Simulation summary

compound, theory, remark, electron barrier [eV], hole barrier [eV]
tetragonal Zr₂Ni(110)/monoclinic ZnSiO₃(100), r2SCAN+rVV10 with HSE06 band edges, this method failed a lab check: a barrier's change between two metals on one substrate, 0.366, 5.18
Pm-3m ThTe(111) on P-3m1 BaMg2Sb2(0001), r2SCAN+rVV10 with HSE06 band edges, this method failed a lab check: a barrier's change between two metals on one substrate, 0.0279, 1.14
hexagonal TaS₂(0001)/orthorhombic LaYO₃(100), r2SCAN+rVV10 with HSE06 band edges, this method failed a lab check: a barrier's change between two metals on one substrate, 3.92, 2.43
In on CdZnTe2(001), r2SCAN with HSE06 band edges, this method failed a lab check: a barrier's change between two contacts on one III–V crystal; this method failed a lab check: a barrier's change between two nitrides or other such compounds on Si or Ge, 0.528, 0.949